Simulation summary

O diffusion along the Σ5(310)[001] symmetric tilt GB in bcc Mo
functional: RPBE
remark: the same calculation in r2SCAN missed its lab check
E_segr vs the solute in its ground-state site in bulk Mo (<0 = bound): -2.06 eV